Simulation summary

Within PET-MAD-S 1.6 (machine-learned potential), Ta4Nb3W [P4/mmm] is found to have an elastic constant C44 of 36.66 GPa, a Poisson's ratio (Hill average) of 0.383, a longitudinal speed of sound in a polycrystal of 3.589 km/s, a transverse speed of sound in a polycrystal of 1.563 km/s and an elastic Debye temperature of 201.1 K.

TiCo2Al2 [R3m] (-3% uniaxial strain along [0001], other dimensions held) was studied in PBEsol+DMFT, where its largest lasting moment of a d shell in the paramagnet equals 0.360 μB, its largest instantaneous moment of a d shell equals 1.648 μB and its mass enhancement of the quasiparticles equals 1.547.

HfZrSnO6 [P3m1] was studied in DFT-PBEsol, where its volume equals 10.8 Å³/atom.

Within DFT-r2SCAN, TaNi6Ga [P4/mmm] is found to have a density of states within about 0.2 eV of the Fermi level of 0.226 states/eV per atom.

Within DFT-PBEsol, RbLiIrCl6 [P312] (on the lattice of CsLiIrCl6) is found to have a net moment of 0.11 μB/atom.

NaLi2AcP2 [P-3m1] (-0.8% uniaxial strain along [0001]) was studied in PET-OMat-S (machine-learned potential), where its volume equals 20.2 Å³/atom.

Cu3SbTe4 [I-42m] (+3% biaxial strain in the (001) plane) was studied in DFT-PBEsol, where its density of states within about 0.2 eV of the Fermi level equals 0.384 states/eV per atom, its energy relative to the unstrained cell equals 8.761 meV/atom and its mean in-plane stress, positive in tension equals 1.702 GPa.

HfFe2Al [Fm-3m] was studied in DFT-HSE06, where its density of states within about 0.2 eV of the Fermi level equals 0.925 states/eV per atom, its spin polarisation near the Fermi level equals -88.75 % and its largest spin moment on one atom equals 0.565 μB.

Within DFT-PBEsol, BiNi2GaO6 [R3] (-3.6% biaxial strain in the (11-20) plane, other dimensions held) is found to have a net moment of 0.17 μB/atom.

Within DFT-r2SCAN, Ti3Te4 [C2/m] (at 1.5 GPa) is found to have a volume of 23.8 Å³/atom.

GdKSe2 [R-3m] was studied in DFT-PBEsol, where its energy of formation equals -1.76 eV/atom.

Within MS2, H8N2ClF [F-43m] (at 7.5 GPa) is found to have a volume of 6.7 Å³/atom.